| Crystal | Theory | Remark | Reaction energy (each species adsorbed separately) [eV] |
|---|---|---|---|
| dissociation of adsorbed CH3CH(CH3)NH into adsorbed CH3CH(CH3)N and H on the Ni/Si-terminated NiSi(111) surface | r2SCAN+rVV10//rev-vdW-DF2 | not checked against measurements | -0.37 |